Q: What does HISS give for Mg8SeSTe6 [Pm]?
A: The calculated smallest direct gap is 3.699 eV.

Task: estimate the PBEsol result for CoSi2Al6 [P-62m, No. 189].
Answer: resistivity at 300 K 11.3 μΩ cm

Q: What does PBEsol give for HfTi3S8 [R-3m, No. 166]?
A: The elastic Debye temperature is 343.3 K.

Task: estimate the r²SCAN result for Al3PAsSb [P3m1, No. 156].
Answer: mean electron effective mass 0.36 electron masses

Q: What does LAK give for LuZrPSe [R3m, No. 160]?
A: The formation energy is -1.53 eV per atom.

Task: estimate the mBEEF result for Ta2VB4 [Immm, No. 71].
Answer: density of states within about 0.2 eV of the Fermi level 0.329 states/eV per atom

Task: estimate the N12 result for Co2Fe3 [C2/m, No. 12] ((001) biaxial strain, ε = -2.4%).
Answer: volume 10.7 Å³ per atom

Task: estimate the PET-OMAD-S (machine-learned potential) result for CMo2 [P-3m1, No. 164].
Answer: lowest optical phonon at the zone centre (negative if imaginary) 169.3 cm⁻¹

Task: estimate the r2SCAN+D3(BJ) result for CaAgSeCl [R-3m].
Answer: hole mass (harmonic mean over directions) 0.800 m_e

Task: estimate the PBEsol result for Y2SbO2 [I4/mmm, No. 139].
Answer: resistivity times mean free path, ρλ (along c) 4072 10⁻¹⁶ Ω m²

Task: estimate the r2SCAN+D3(BJ) result for AsSb3Se2Te4 [R3m, No. 160] (remark: without LO-TO splitting).
Answer: highest zone-center phonon frequency 199 cm⁻¹

Q: What does PBEsol+D3(BJ) give for GeF4 [I-43m, No. 217] (1 GPa)?
A: The lowest optical phonon at the zone centre (negative if imaginary) is 150.1 cm⁻¹.

Task: estimate the PBEsol result for Sc2AgGa3 [Pmm2, No. 25] (8 GPa).
Answer: lowest optical phonon at the zone centre (negative if imaginary) 84.65 cm⁻¹

Q: What does PBEsol give for BaSrMg2SeS3 [Pmm2]?
A: The mean electron effective mass is 0.47 electron masses.

Task: estimate the HSE06 result for Zr2Zn2GaAl [P-6m2, No. 187].
Answer: calculated band gap 0.00 eV

Task: estimate the PBEsol result for InGa2AlSb4 [P3m1].
Answer: shear modulus (Hill average) 25.47 GPa, Young's modulus (Hill average) 64.98 GPa, elastic constant C11 84.64 GPa, elastic constant C12 33.63 GPa, elastic constant C13 24.45 GPa and elastic constant C33 100.7 GPa

Q: What does HISS+SOC give for CuHg2GaTe2SeS [P1, No. 1]?
A: The calculated band gap is 0.99 eV.

Q: What does r²SCAN give for YZrIn4 [F-43m, No. 216]?
A: The density of states within about 0.2 eV of the Fermi level is 0.484 states/eV per atom.

Task: estimate the v2-sregTM result for PtS2 [P6_3mc, No. 186] ((0001) biaxial strain, ε = +1.6%).
Answer: calculated band gap 0.82 eV
Measurements on unstrained PtS2 (P-3m1) find a band gap of 0.95 eV (layer-type structure).

Task: estimate the PET-OMat-S (machine-learned potential) result for Rb3Ag3Sb2 [R-3m, No. 166].
Answer: lowest optical phonon at the zone centre (negative if imaginary) 32.15 cm⁻¹

Task: estimate the PET-OMat-S (machine-learned potential) result for ZrNbZn6 [P4/mmm, No. 123].
Answer: bulk modulus 101 GPa

Task: estimate the PBEsol result for RbMgBi [P4/nmm, No. 129].
Answer: volume 35.1 Å³ per atom

Q: What does optB86b-vdW give for YSc3In2N6 [P3m1] (+4.5% biaxial strain in the (10-10) plane)?
A: The calculated smallest direct gap is 0.839 eV.

Task: estimate the PBEsol result for Rb2CaMgF6 [Fm-3m, No. 225].
Answer: static dielectric constant 8.1